{"compound": "hexagonal tantalum disilicide", "method": "DFT (r2SCAN)", "remark": "without LO-TO splitting", "maximum zone-center phonon frequency (no LO-TO splitting) [1/cm]": 412}
{"compound": "InAl4P5", "space_group": "R3m", "system": "at 1.5 GPa", "method": "DFT (PBEsol)", "lowest Γ-point phonon frequency excluding acoustic modes (imaginary reported as negative) [1/cm]": 49.81}
{"compound": "ZnAl2HfO6", "space_group": "No. 146", "method": "DFT (PBEsol)", "lowest Γ-point phonon frequency excluding acoustic modes (imaginary reported as negative) [1/cm]": 125.6, "⟨ε_∞⟩": 4.169, "orientationally averaged refractive index in the long-wavelength limit": 2.042, "extraordinary minus ordinary refractive index": -0.070}
{"compound": "hawleyite (cadmium sulfide)", "system": "+1% uniaxial strain parallel to [001]", "method": "Stillinger-Weber (force field)", "strain energy [meV/atom]": 0.685, "σ (uniaxial, tension positive) [GPa]": 0.885}